First-principles data

1. Pd6Ag5Bi (Immm): DFT-r2SCAN occupation n_4d per Pd atom 9.5, occupied Pd 4d band center relative to the Fermi level -2.33 eV, occupation n_4d per Ag atom 9.8, occupied Ag 4d band center relative to the Fermi level -4.33 eV, occupation n_6s per Bi atom 1.7, occupied Bi 6s band center relative to the Fermi level -11.56 eV
2. BaAgB9O15 (R3c): DFT-r2SCAN occupation n_4d per Ag atom 9.9, occupied Ag 4d band center relative to the valence band maximum -0.73 eV, occupation n_5p per Ba atom 6.0, occupied Ba 5p band center relative to the valence band maximum -10.97 eV, occupation n_2p per B atom 1.1, occupied B 2p band center relative to the valence band maximum -5.70 eV